Q: What does r²SCAN give for LaSi₁₀ (P6₃/mmc, no. 194)?
A: The formation energy is 0.1 eV per atom.

Task: estimate the r²SCAN result for Ru₂Pt (I4/mmm, no. 139).
Answer: formation energy 0.0 eV per atom

Task: estimate the r²SCAN+rVV10 result for NaTl₃Pa₂S₆ (C2/m, no. 12).
Answer: formation energy -1.3 eV per atom

Task: estimate the r²SCAN result for BaCu₂Zn₃ (Cmcm, no. 63).
Answer: formation energy -0.2 eV per atom

Q: What does r²SCAN+rVV10 give for BiAsSe (C2/m)?
A: The formation energy is -0.2 eV per atom.

Task: estimate the r²SCAN+rVV10 result for CsK₂CdI₅ (I4/mcm, no. 140).
Answer: formation energy -1.4 eV per atom

Task: estimate the r²SCAN result for GaSbO₄ (I4₁md, no. 109).
Answer: formation energy -1.8 eV per atom

Task: estimate the r²SCAN+rVV10 result for CsHfCl₁₄ (P1, no. 1).
Answer: formation energy -1.1 eV per atom

Task: estimate the r²SCAN result for CoAs2 (P21/c).
Answer: formation energy -0.3 eV per atom
In the lab, it shows a formation enthalpy of -92.1 kJ/mol.

Q: What does r²SCAN+rVV10 give for NaLiZn₂Cl₆ (C2/c, no. 15)?
A: The formation energy is -1.7 eV per atom.

Task: estimate the r²SCAN+rVV10 result for K3Bi2ScS6 (C2/m).
Answer: formation energy -1.3 eV per atom

Task: estimate the r²SCAN+rVV10 result for C₁₅H₁₁F₃N₂O₂Pd (Cc, no. 9).
Answer: formation energy -0.3 eV per atom

Q: What does r²SCAN give for Sr₆MgZn₅ (Cmmm, no. 65)?
A: The formation energy is -0.1 eV per atom.

Task: estimate the r²SCAN result for Hf₃IrAl₃Ge₂ (P6̄2m, no. 189).
Answer: formation energy -0.7 eV per atom

Q: What does r²SCAN give for ScPdZnAl (F4̄3m, no. 216)?
A: The formation energy is -0.7 eV per atom.

Task: estimate the r²SCAN result for LaAgZn11 (C2/m).
Answer: formation energy -0.2 eV per atom

Q: What does r²SCAN+rVV10 give for Tl₂ScSbTe₄ (P2/m, no. 10)?
A: The formation energy is -0.7 eV per atom.

Q: What does r²SCAN give for ZrZnSb₂ (Amm2, no. 38)?
A: The formation energy is -0.4 eV per atom.

Q: What does r²SCAN+rVV10 give for Li₂BeBr₄ (I4̄2m, no. 121)?
A: The formation energy is -1.5 eV per atom.

Task: estimate the r²SCAN result for MnRhPdIn (I4̄m2, no. 119).
Answer: formation energy -0.6 eV per atom

Q: What does r²SCAN give for CoAuSe₄ (P2/m, no. 10)?
A: The formation energy is -0.2 eV per atom.

Q: What does r²SCAN+rVV10 give for Cs₃Ca₂CdBr₉ (P3̄m1, no. 164)?
A: The formation energy is -2.0 eV per atom.

Task: estimate the r²SCAN+rVV10 result for NH₄PH₂S₂ (Cmme, no. 67).
Answer: formation energy -0.3 eV per atom

Q: What does r²SCAN give for Sr2MgAl (Fm-3m)?
A: The formation energy is -0.1 eV per atom.

Task: estimate the r²SCAN result for Sc₈Ag₂Al (C2/m, no. 12).
Answer: formation energy -0.1 eV per atom

Task: estimate the r²SCAN+rVV10 result for NiTe₂ (P6₃mc, no. 186).
Answer: formation energy -0.2 eV per atom
Measurements on NiTe2 (P-3m1) find a formation enthalpy of -21 kcal/mol (298 K).

Q: What does r²SCAN give for Nb₂V₃W₂ (C2/m, no. 12)?
A: The formation energy is 0.0 eV per atom.

Q: What does r²SCAN+rVV10 give for Ba3AcInS6 (R-3c)?
A: The formation energy is -2.1 eV per atom.

Task: estimate the r²SCAN result for NdCu₆O₈Cl (Fm3̄m, no. 225).
Answer: formation energy -1.2 eV per atom

Q: What does r²SCAN+rVV10 give for ScPS₄ (P1̄, no. 2)?
A: The formation energy is -1.1 eV per atom.

Q: What does r²SCAN+rVV10 give for Ba₂CdNpS₅ (Cmc2₁, no. 36)?
A: The formation energy is -1.9 eV per atom.

Q: What does r²SCAN give for Pd₈AlTe₂ (C2/m, no. 12)?
A: The formation energy is -0.4 eV per atom.